We ran DFT (r2SCAN) on a Cd dopant on a Ga site (Cd_Ga) in zinc-blende GaAs (q = -1) and found that its nearest-neighbor Cd–As distance (4 As atoms) is 2.58 Å and its force constant k of the Cd–As stretch (4 nearest As atoms) is 5.5 eV/Å².